Computed values

With r2SCAN, we obtain for Mo2B3 (Cmcm) an incompressibility of 319 GPa.

With HSE06, we obtain for MgZn4O5 (P3m1) a κ_L along the highest-κ_L direction (BTE, HSE06, 300 K) of 40.88 W m⁻¹ K⁻¹.

With r2SCAN, we obtain for Bi24Nb2O41 (P222) an incompressibility of 55 GPa.

Calculations on the (011) surface of PdTe5 (P2/m) with r²SCAN+rVV10 yield a surface formation energy of 0.42 J m-2.

With Boltzmann equation in r²SCAN+U, we obtain for monoclinic Gd2MoO6 (remark: without scattering by spins) a κ_lat anisotropy ratio (max/min) at room temperature from BTE calculations using r2SCAN with a Hubbard U correction of 1.42, a r2SCAN+U BTE phonon thermal conductivity κ_ph in the direction of poorest heat conduction at room temperature of 2.32 W m⁻¹ K⁻¹, an average lattice thermal conductivity at room temperature from the Boltzmann transport equation with r2SCAN+U of 2.70 W m⁻¹ K⁻¹ and an average lattice thermal conductivity at room temperature for a grain size of 20 nm (r2SCAN+U) of 1.57 W m⁻¹ K⁻¹.

With r²SCAN+rVV10, we obtain for Ta5Ga2As (I4/mcm) a volume per atom of 16.3 Å³/atom.

With AMSET without the carriers' screening of phonons (r²SCAN's bands fitted to HSE06's, with spin-orbit coupling), we obtain for CdBe2Se3 (Cmc21) (temperature: 900, bands: hse06, carriers: electrons, doping: 19) a thermoelectric power from AMSET for 10¹⁹ electrons/cm³ at 900 K of -287 uV/K, a (S²σ)_max (n-type, T = 900 K, AMSET) of 4.1 μW/(cm K²), a maximum n-type power factor along the best axis at 900 K (AMSET) of 5.2 μW/(cm K²), an AMSET n-type PF_best/PF_worst at 900 K and the optimal doping for the best axis of 2.1 and a peak n-type ZT at 900 K with an assumed lattice thermal conductivity of 0.30.

With r²SCAN+rVV10, we obtain for Tl2SnTe5 (I4/mcm) a magnetization M of 0.00 μB per atom.

Calculations on La2SiN3 (Cmce) with HSEsol yield a ρ of 6.67 g/cm3 and a formation energy with respect to competing phases of 25 meV/atom.

Calculations on BaCdOS (Cmcm) with HSE06 yield a formation energy per atom of -1.69 eV atom⁻¹.

With Boltzmann equation in the hybrid HSE06+D3, we obtain for Sn5Te6 (R-3m) (remark: relaxed again to a volume 9% smaller than its try's) a fractional contribution of the wave-like channel to κ_ph at room temperature (BTE, HSE06 force constants) of 9.56 % and a HSE06-BTE average phonon linewidth normalized by frequency at room temperature of 1.54 %.

With r²SCAN+U, we obtain for SrMnTeO6 (P312) an incompressibility of 109 GPa.

Calculations on DyPtSn (P-62m) with r2SCAN yield a formation energy per atom of -1.20 eV atom⁻¹.

Calculations on Y3WO7 (C2221) with r2SCAN yield a volume per atom of 13.0 Å³/atom.

Calculations on Zr5N6 (C2/m) with PBEsol yield a ρ of 6.47 g/cm3, a formation energy with respect to competing phases of 20 meV/atom and a DOS at the Fermi level of 0.25 per eV per atom.

Calculations on Ca2Mg2As2O (C2/m) with r²SCAN, without spin-orbit coupling, over all directions yield an effective mass of electrons of 0.45 m₀.